DFT results

compound & symmetry & system & theory & result \\
\hline
ordered InP$_{0.75}$As$_{0.125}$Sb$_{0.125}$ & Pm, No. 6 & neutral missing phosphorus atom (VP) (site 4 of 6), vs. pure elements, 32 atoms/cell & r2SCAN+D3(BJ) & ΔE$_{f}$ 2.91 eV \\
C1 Ga1 Nb2 & R$\bar{3}$m, No. 166 & cadmium on the gallium site (CdGa), 1 out of 7 & r2SCAN meta-GGA & energy of substitution 0.60 eV \\